- AgV3S6 (R-3): DFT-r2SCAN lowest optical phonon at the zone centre (negative if imaginary) -54.15 cm⁻¹
- La2Au2Ga (P4/mbm): DFT-PBEsol lowest optical phonon at the zone centre (negative if imaginary) 32.37 cm⁻¹
- IrFe2 (Cmcm): PET-OMat-S (machine-learned potential) (remark: not the ground state) lowest optical phonon at the zone centre (negative if imaginary) 96.62 cm⁻¹
- CoPt5 (Cmmm): DFT-PBEsol lowest optical phonon at the zone centre (negative if imaginary) 100.4 cm⁻¹
- CrMo2W (P4mm): PET-OMat-S (machine-learned potential) lowest optical phonon at the zone centre (negative if imaginary) 124.1 cm⁻¹
- AlK2F6 (P-3m1): PET-MAD-S 1.6 (machine-learned potential) lowest optical phonon at the zone centre (negative if imaginary) 74.25 cm⁻¹
- Al2Ru3Ta (P4/mmm): DFT-PBEsol lowest optical phonon at the zone centre (negative if imaginary) 92.07 cm⁻¹
- In4ZnCa (Cmcm): MACE-MPA-0 (machine-learned potential) lowest optical phonon at the zone centre (negative if imaginary) 30.70 cm⁻¹
- ZnPd2Fe (P4/mmm): SevenNet-l3i5 (machine-learned potential) lowest optical phonon at the zone centre (negative if imaginary) 81.35 cm⁻¹
- Ti3Mo3Al2 (R32): DFT-PBEsol lowest optical phonon at the zone centre (negative if imaginary) 97.60 cm⁻¹
- Li2BrI (I-42d): SevenNet-l3i5 (machine-learned potential) lowest optical phonon at the zone centre (negative if imaginary) 46.83 cm⁻¹
- SrNi2Ga2 (P4/nmm): DFT-PBEsol lowest optical phonon at the zone centre (negative if imaginary) 54.30 cm⁻¹
- BaBi2O6 (P-31m): MACE-MPA-0 (machine-learned potential) lowest optical phonon at the zone centre (negative if imaginary) 72.96 cm⁻¹
- Ga4BAs3Sb2 (R3m): DFT-PBEsol lowest optical phonon at the zone centre (negative if imaginary) 38.36 cm⁻¹
- TiZr2HfN4 (C2/m): DFT-PBEsol lowest optical phonon at the zone centre (negative if imaginary) 145.2 cm⁻¹
- In5As2Sb3 (Imm2): DFT-PBEsol lowest optical phonon at the zone centre (negative if imaginary) 34.85 cm⁻¹